{"formula": "GdAuSn", "sg": "Pnma", "xc": "r²SCAN", "net magnetic moment μ [μ_B/atom]": 2.47}
{"formula": "TlSe-type In0.5Ga0.5Te", "xc": "PBE", "theoretical band gap [eV]": 0.00}